Computed values

At the r2SCAN+rVV10 level, Hf2SbSe6 (No. 162) shows a volume of 26.1 Å³ per atom.
According to r²SCAN, LiSc4Fe3Ir8 (No. 221) has a volume of 14.9 Å³ per atom.
At the r²SCAN level, Fe3Rh2Al (P4/mmm) shows a volume of 12.8 Å³ per atom.
According to HSE, lanthanum yttrium sulfide (LaYS3) (No. 73) has a volume of 27.9 Å³ per atom.